We ran r2SCAN on ordered Ba1.5Sr1.5LaIn4 in I4/mmm (remark: doubtful: the cell and its end members may not have kept one structure) and found that its enthalpy of mixing ΔH_mix from the P4/mmm end members Sr3LaIn4 and Ba3LaIn4 is 3.887 meV atom⁻¹.